Compound & Space group & Case & Functional & Remark & Energy per atom referenced to the P63/mmc structure [meV atom⁻¹] \\
\hline
c-boron nitride & - & - & PET-OMAD-S (machine-learned potential) & doubtful: it includes the strain energy of another functional's geometry & -38.80 \\
zinc-blende hafnium(III) nitride & - & - & PET-MAD-S 1.6 (machine-learned potential) & - & 247.3 \\
C (carbon) & R-3m, No. 166 & initially R-3m, polymorph 1 & rev-vdW-DF2 & - & 5.59 \\
body-centered cubic aluminium & - & - & EAM (force field) & - & 89.33 \\